Simulation summary

Crystal  System  Method  Remark  Thermochemical threshold energy at 0 K [eV]
gas-phase dissociative electron attachment e⁻ + InMe2(Me-amd) → InMe(Me-amd)⁻ + CH3  Me-amd: N,N'-dimethylacetamidinato  r2SCAN-D4//ωB97X-D3(BJ)  not checked against measurements  1.32
the gas-phase dissociative ionization e⁻ + GaF3(CO) → GaF2(CO) + F⁺ + 2 e⁻  -  r2SCAN-D4//ωB97X-D3(BJ)  not checked against measurements  22.88
the gas-phase dissociative ionization e⁻ + SiPh(OMe)3 → SiPh(OMe)2 + OCH3⁺ (rearranged) + 2 e⁻  -  r2SCAN-D4//ωB97X-D3(BJ)  not checked against measurements  12.33
the gas-phase ion-pair formation e⁻ + InF2(OH) → InF(OH)⁺ + F⁻ + e⁻  -  CCSD(T)//ωB97X-D3(BJ)  not checked against measurements  9.52
EI fragmentation Ti(NH$_{2}$)$_{4}$ + e⁻ → [NH$_{2}$]⁺ + Ti(NH$_{2}$)$_{3}$ + 2e⁻ (gas phase)  -  PBE0-D3(BJ)//ωB97X-D3(BJ)  not checked against measurements  14.61
gas-phase ion-pair formation e⁻ + LuMe2 → LuMe⁺ + CH3⁻ + e⁻  -  PBE0-D3(BJ)//ωB97X-D3(BJ)  not checked against measurements  8.64
gas-phase ion-pair formation e⁻ + Et2O → CH3CHOCH2CH3⁺ + H⁻ + e⁻  parent molecule: diethyl ether  B2GP-PLYP-D3(BJ)//ωB97X-D3(BJ)  not checked against measurements  9.49
BFCl + F⁺ + 2e⁻ channel in the electron ionization of gas-phase BF$_{2}$Cl  -  CCSD(T)//ωB97X-D3(BJ)  not checked against measurements  24.56
gas-phase dissociative ionization e⁻ + RhMeF2 → RhF2 + CH3⁺ + 2 e⁻  -  PBE0-D3(BJ)//ωB97X-D3(BJ)  not checked against measurements  11.82
electron-impact cracking of SnCl$_{2}$I gas to SnCl$_{2}$⁺ + I + 2e⁻  -  r2SCAN-D4//ωB97X-D3(BJ)  not checked against measurements  10.77
gas-phase ion-pair formation e⁻ + HfCp2F → HfCp2⁺ + F⁻ + e⁻  -  r2SCAN-D4//ωB97X-D3(BJ)  not checked against measurements  8.94
gas-phase dissociative ionization e⁻ + MoCpCl(CO) → MoCp(CO)⁺ + Cl + 2 e⁻  -  B2GP-PLYP-D3(BJ)//ωB97X-D3(BJ)  not checked against measurements  10.91
dissociative electron capture by gaseous ScCl$_{2}$Br to give ScCl$_{2}$⁻ and atomic bromine  -  r2SCAN-D4//ωB97X-D3(BJ)  not checked against measurements  3.20
gas-phase ion-pair formation e⁻ + MgCp2 → MgCp⁺ + Cp⁻ + e⁻  -  ωB97M-V//ωB97X-D3(BJ)  not checked against measurements  8.18
gas-phase electron-impact dissociative ionization e + TaF$_{3}$(OH) → TaF$_{3}$⁺ + OH + 2e  -  B2GP-PLYP-D3(BJ)//ωB97X-D3(BJ)  not checked against measurements  12.93
Br⁻ production by DEA to gas-phase IrBr(CO)$_{2}$ with Ir(CO)$_{2}$ as the neutral fragment  -  B2GP-PLYP-D3(BJ)//ωB97X-D3(BJ)  not checked against measurements  0.26
gas-phase dissociative electron attachment e⁻ + MoCpCl(CO) → MoCpCl⁻ + CO  -  B2GP-PLYP-D3(BJ)//ωB97X-D3(BJ)  not checked against measurements  0.47
the gas-phase ion-pair formation e⁻ + H2O2 → HO2⁺ + H⁻ + e⁻  parent molecule: hydrogen peroxide  CCSD(T)//ωB97X-D3(BJ)  not checked against measurements  14.25
the gas-phase dissociative electron attachment e⁻ + Al(SiMe3)Cl2 → Al(SiMe3)Cl + Cl⁻  -  B2GP-PLYP-D3(BJ)//ωB97X-D3(BJ)  not checked against measurements  1.45
gas-phase dissociative electron attachment e⁻ + EtCHO → CH2CHO + CH3⁻  parent molecule: propanal  ωB97M-V//ωB97X-D3(BJ)  not checked against measurements  3.49
electron-impact cracking of SiO(OH)$_{2}$ gas to Si(OH)$_{2}$⁺ + O + 2e⁻  -  PBE0-D3(BJ)//ωB97X-D3(BJ)  not checked against measurements  14.55
F⁻ production by DEA to gas-phase Si(SiH$_{3}$)F$_{3}$ with Si(SiH$_{3}$)F$_{2}$ as the neutral fragment  -  PBE0-D3(BJ)//ωB97X-D3(BJ)  not checked against measurements  3.35
gas-phase dissociative ionization e⁻ + GaH(NMe2) → GaH + NMe2⁺ + 2 e⁻  -  ωB97M-V//ωB97X-D3(BJ)  not checked against measurements; a ground state's spin is unsure; the ion is taken intact, though it has a lower isomer  10.36
gas-phase dissociative electron attachment e⁻ + InMe(nPr) → InMe + nPr⁻  -  ωB97M-V//ωB97X-D3(BJ)  not checked against measurements  1.00